{"compound": "fcc Ir Σ5 (210)[001] symmetric tilt grain boundary with F segregant", "system": "substituted for Ir, areal solute concentration 1.21 atoms/nm²", "method": "r2SCAN", "nearest-neighbour F–Ir spacing (minimum) [Å]": 2.02, "q_Bader(F solute) [e]": -0.66, "dilation normal to the GB plane relative to the clean GB [Å]": -0.05}